{"compound": "alpha-alumina", "space_group": "R3̄c", "system": "nitrogen incorporated on the oxygen sublattice next to interstitial hydrogen, charge +1, spin 1/2, about C1 symmetry, nucleus: Al with 5 O at 1.82 to 2.01 Å and 1 N at 2.18 Å, 2.18 Å from the atom with the most spin", "method": "HSE06", "remark": "the isotropic part lacks core polarization", "smallest-magnitude principal value of the ²⁷Al hyperfine tensor [MHz]": -12.7, "aluminum-27 A-tensor principal value ranked second by magnitude [MHz]": -18.8, "aluminum-27 A-tensor principal value with the largest magnitude [MHz]": -19.0}
{"compound": "wurtzite aluminum nitride", "space_group": "P6₃mc", "system": "native aluminum interstitial, charge 0, spin 1/2, about Cs symmetry, nucleus: Al with 3 N at 1.85 to 2.00 Å and 6 Al at 2.30 to 2.57 Å, part of the defect, 2.3 Å from the atom with the most spin", "method": "HSE06", "remark": "the isotropic part lacks core polarization", "smallest-magnitude principal value of the ²⁷Al hyperfine tensor [MHz]": 10.4, "aluminum-27 A-tensor principal value ranked second by magnitude [MHz]": -50.0, "aluminum-27 A-tensor principal value with the largest magnitude [MHz]": -59.5}